DFT results

Bi2Se3 (space group Cm) by r2SCAN+rVV10 -> theoretical density 7.11 g/cm3, decomposition energy ΔEd (compound minus competing phases) 77 meV/atom, cohesive energy (E_coh) 3.00 eV atom⁻¹; vs experiment: Bi2Se3 (R-3m): cohesive energy = 2.62 eV per atom (heats of formation); Bi2Se3 (tetradymite, R-3m): density = 7.51 g/cm³
K2Bi2Ta2WO12 (space group R-3) by r²SCAN -> theoretical density 8.46 g/cm3, decomposition energy ΔEd (compound minus competing phases) 106 meV/atom, cohesive energy (E_coh) 5.67 eV atom⁻¹
Ruddlesden–Popper Cs2SnI2Cl2 (space group I4/mmm) by r2SCAN+rVV10 -> theoretical density 4.06 g/cm3, decomposition energy ΔEd (compound minus competing phases) -8 meV/atom, cohesive energy (E_coh) 3.11 eV atom⁻¹
MoP (space group P-6m2) by r²SCAN -> theoretical density 7.31 g/cm3, cohesive energy (E_coh) 5.22 eV atom⁻¹, electronic DOS g(EF) 0.369 per eV per atom; vs experiment: density = 7.271 g/cm³ (X-ray)
MgAuCd (space group I4mm) by PBEsol -> theoretical density 10.07 g/cm3, electronic DOS g(EF) 0.27 per eV per atom
BaPdS2 (space group Cmcm) by r2SCAN+rVV10 -> theoretical density 5.05 g/cm3, decomposition energy ΔEd (compound minus competing phases) 15 meV/atom, cohesive energy (E_coh) 4.65 eV atom⁻¹
MgSbAsO6 (space group P312) by PBE -> theoretical density 5.17 g/cm3, decomposition energy ΔEd (compound minus competing phases) 45 meV/atom, cohesive energy (E_coh) 4.47 eV atom⁻¹
CsZn4Sb3 (space group R-3m) by r²SCAN -> theoretical density 5.56 g/cm3, decomposition energy ΔEd (compound minus competing phases) 33 meV/atom, cohesive energy (E_coh) 1.99 eV atom⁻¹, electronic DOS g(EF) 0.13 per eV per atom
KCd(NO2)3 (space group R3) by r²SCAN -> theoretical density 3.20 g/cm3, decomposition energy ΔEd (compound minus competing phases) 112 meV/atom, cohesive energy (E_coh) 3.73 eV atom⁻¹
TaRuSb (space group F-43m) by r²SCAN -> theoretical density 11.51 g/cm3, decomposition energy ΔEd (compound minus competing phases) -150 meV/atom, cohesive energy (E_coh) 6.06 eV atom⁻¹
Ba3InS4Cl (space group I4/mcm) by r2SCAN+rVV10 -> theoretical density 4.57 g/cm3, decomposition energy ΔEd (compound minus competing phases) -22 meV/atom, cohesive energy (E_coh) 4.69 eV atom⁻¹
Cs2Hg3PbBi4 (space group P4mm) by r2SCAN+rVV10 -> theoretical density 9.17 g/cm3, decomposition energy ΔEd (compound minus competing phases) 38 meV/atom, cohesive energy (E_coh) 1.92 eV atom⁻¹, electronic DOS g(EF) 0.33 per eV per atom
Cs3Sn2Br9 (space group P3m1) by r²SCAN -> theoretical density 4.24 g/cm3, decomposition energy ΔEd (compound minus competing phases) 6 meV/atom, cohesive energy (E_coh) 2.88 eV atom⁻¹
Ag2CdTeI2 (space group Imm2) by r2SCAN+rVV10 -> theoretical density 5.65 g/cm3, decomposition energy ΔEd (compound minus competing phases) 76 meV/atom, cohesive energy (E_coh) 2.50 eV atom⁻¹
CsInSb (space group P4/nmm) by r2SCAN+rVV10 -> theoretical density 5.17 g/cm3, decomposition energy ΔEd (compound minus competing phases) 61 meV/atom, cohesive energy (E_coh) 2.56 eV atom⁻¹, electronic DOS g(EF) 0.32 per eV per atom
L12 ScIr3 (space group Pm-3m) by r²SCAN -> theoretical density 17.16 g/cm3, decomposition energy ΔEd (compound minus competing phases) 6 meV/atom, cohesive energy (E_coh) 7.01 eV atom⁻¹, electronic DOS g(EF) 1.07 per eV per atom